DFT results

ωB97M-V/SMD//B3LYP-D4 gives cleavage of the SiHF-Si back bond (the Si-Si bond) by water with NH3 as helper on an edge of a ten-atom Si cluster capped with H, representing a Si(100) face, in aqueous solution (3 further explicit waters, etchant at 1 mol/L, associative path) (remark: this method missed its lab check; the change with temperature is unreliable) a Gibbs energy barrier at 80 °C (largest rise from the reactants or any minimum reached first) of 37.7 kJ/mol and a log10 of the Eyring rate per bond in s⁻¹ (80 °C, 1 mol/L of etchant) of 7.3.
RPBE//r2SCAN+rVV10 predicts that the ligand transfer F* + Si(CH3)3(OCH3) → OCH3* + SiF(CH3)3, which hands OCH3 to a top Li atom (originally bonded to 5 F) on LiF(100) facet (1.18 nm² cell) (remark: not checked against measurements; a surface atom is also pulled from its site; the product has a lower form) has a reaction energy (from the separated reactants to the separated products) of 2.11 eV and a desorption energy of the gaseous product of 0.03 eV.
LAK on r2SCAN geometries gives an O atom (bonded to 4 Ga at 1.91 to 2.14 Å) in amorphous Ga2O3 (defect-free, quenched sample 5) (remark: such values missed their lab check; a learned potential made the glass) a quadrupole coupling C_Q of ¹⁷O of 2.60 MHz.
LAK on r2SCAN geometries predicts that an O atom (bonded to 2 Ga and 1 Zn at 1.83 to 2.01 Å) in amorphous oxide of Ga and Zn in the atomic ratio 5:1 (defect-free, quenched sample 8) (remark: such values missed their lab check; a learned potential made the glass) has a quadrupole coupling C_Q of ¹⁷O of 2.84 MHz.
HSE06 on r2SCAN+rVV10 geometries gives lithium- and titanium-codoped wurtzite AlN, with 2.08% and 4.17% of cation sites occupied, respectively (stress-free, one quasi-random Al45Ti2LiN48 cell, lowest unconstrained path found for polarization reversal in 48 formula units) a calculated band gap (at the transition state) of 3.6 eV.
r²SCAN gives Pd substituting for Ta in amorphous Ta40W35Si25 (mean over sites) (remark: not checked against measurements; a learned potential made the glass; only 2 sites gave a value) a substitution energy (against bulk Pd and bulk Ta) of 0.32 eV.
r²SCAN predicts that β-phase Ga2O3 (C2/m) doped on Ga sites to Pb/(Pb + Ga) = 1.67 at.% (6.3×10²⁰ Pb atoms/cm³) (periodic array of neutral dopants, site beside 6 O, at the undoped r2SCAN lattice, a competing form, moved to the site beside 4 O, site symmetry m) (remark: not checked against measurements) has an energy relative to the preferred form with site symmetry m of 0.19 eV, a mean nearest-neighbor distance of Pb of 2.131 Å, a shortest nearest-neighbor distance of Pb of 2.119 Å, a longest nearest-neighbor distance of Pb of 2.152 Å, a displacement of Pb from the lattice site of 0.03 Å and a magnetic moment per dopant of 1 μB.
PBEsol ΔSCF on r2SCAN+rVV10 geometries gives an O atom (in C2H7GaNO; bonded to H and Ga; accepting an H bond from O) of the adsorbed product of the step O-Ga(NMe2)2* + H2O → O-Ga(NMe2)(OH)* + HNMe2 (earlier: Ga(NMe2)3 monomer binds at O-H and loses NMe2 as HNMe2) on InGaZnO4 (amorphous, 6.9 surface OH per nm²) (coverage 0.86 per nm²) (remark: its lab check passed, but had no case like this; one small patch, and a learned potential made the glass; the surface is metastable, as it has a lower form; the product may have lower forms) a core-level O 1s binding energy (from the vacuum level of the adsorbate-free surface, calibrated to one measured line) of 536.80 eV and a core-level O 1s binding-energy shift (relative to the substrate's own line) of 2.16 eV.
DD-r2SCAN predicts that migration of the Ta interstitial in theta-Al2O3 (path: the lowest for long-range travel along one line, charge +2) (remark: a rival form or path lies close; the supercell may bias an open shell's anisotropy; not checked against measurements) has a slope of the migration barrier with tensile biaxial strain in the (001) plane of 6 meV/% and a slope of the migration barrier with tensile strain under uniaxial stress along [100] of -58 meV/%.
HSE06 gives Cu at the Ga position in zincblende GaP (charge -1, spin 1/2, about C1 symmetry, nucleus: Ga with 4 P at 2.34 to 2.37 Å, 3.87 Å from the atom with the most spin) (remark: the isotropic part lacks core polarization) an isotropic ⁶⁹Ga hyperfine coupling a of -31.9 MHz and an axial ⁶⁹Ga hyperfine coupling b (A∥ = a + 2b) of -0.62 MHz.
ωB97M-V/C-PCM//B3LYP-D4 gives the aqueous cleavage of the Si-Si bond of SiH(OH)-Si on an edge of a ten-atom cage cut from silicon and capped with H, as on a (100) face (a cluster model of silicon) by acid hydrolysis with H3O⁺ (3 further explicit waters, etchant at 1 mol/L, direct path with no adduct) (remark: this method missed its lab check; probably too high, as the hydronium must stay beside the bond) a Gibbs energy of the reactant complex relative to the separated reactants (25 °C) of 34.5 kJ/mol, a Gibbs energy of the first transition state relative to the separated reactants (Si-O forms, Si-Si breaks and H transfer, 25 °C) of 156.5 kJ/mol, a Gibbs energy of the intermediate relative to the separated reactants (with the bond broken and a new group on the center, 25 °C) of 150.6 kJ/mol and a Gibbs energy of the product complex relative to the separated reactants (25 °C) of -22.5 kJ/mol.
LAK on r2SCAN geometries predicts that an In atom (bonded to 5 O; 3.83 Å from the defect) at an O vacancy (charge 0; the missing O was bonded to 1 In, 2 Ga and 1 Zn; nearest metals In at 1.6 Å, Ga at 1.6 Å, Ga at 2.7 Å, Zn at 3.1 Å and Ga at 3.2 Å) in a-In–Ga–Zn–O with cation ratio In:Ga:Zn = 3:2:1 (remark: such values missed their lab check, which had only other elements; a learned potential made the glass; the structure isn't a minimum in HSE06) has a quadrupole coupling C_Q of ¹¹⁵In of -223 MHz.
HSE06 at r2SCAN's lattice predicts that Mg on Si's site in 4H-SiC (space group P63mc) (4H polytype, charge 0, C3v symmetry) has a mean distance from Mg to 4 C neighbours (for the defect's Mg, 96-site cell, one k-point) of 2.109 Å.
harmonic transition-state theory on RPBE//rev-vdW-DF2 gives the reaction N2H4* → NH2NH* + H* on Ir(111) precovered with 2.9 CH2CHCH2 per nm² (1.03 nm² cell) (remark: any barrier to entering the layer is left out) a log10 of the reaction probability per collision from the gas (300 °C, if the layer doesn't block it) of -12.1.
transition-state theory on HSE06-D3(BJ)//r2SCAN+rVV10 predicts that the reaction AsH2C(CH3)3(g) → AsHC(CH3)3* + H* (dissociative adsorption; AsHC(CH3)3 goes to the Ge atom and H to the Sn atom) at the two atoms of one dimer (bare Ge and bare Sn) on H-terminated Ge(001)-(2×1) except at the reaction site (2.56 nm² cell) (remark: r2SCAN+rVV10 missed its lab check on barriers) has a log10 of the rate constant of crossing the barrier in s⁻¹ (from the adsorbed state, 300 °C) of 5.0, a log10 of the rate constant of crossing the barrier in s⁻¹ (from the adsorbed state, 400 °C) of 6.1 and a log10 of the rate constant of crossing the barrier in s⁻¹ (from the adsorbed state, 500 °C) of 7.0.
rev-vdW-DF2 gives Ru(acac)2(CO)2 adsorbed on Al-terminated RuAl(100) (acac: acetylacetonate) (remark: this method missed its lab check) an adsorption energy (negative if bound) of -4.51 eV.